Simulation summary

ferroelectric orthorhombic HfO₂, N_O-Al_Hf, charge +1, spin 1/2, on the O site with 3 Hf at a mean 2.10 Å, about C1 symmetry, nucleus: O with 1 N at 1.41 Å and 2 Hf at 2.15 to 2.27 Å, 1.41 Å from the atom with the most spin; PBEsol on HSE06 geometries (remark: the electron may be partly the host's own); isotropic ¹⁷O hyperfine coupling a -2.14 MHz; axial ¹⁷O hyperfine coupling b (A∥ = a + 2b) -19.8 MHz; quadrupole coupling eQVzz/h of ¹⁷O -11.0 MHz; net spin on the atom (in its Voronoi cell) 0.112 electrons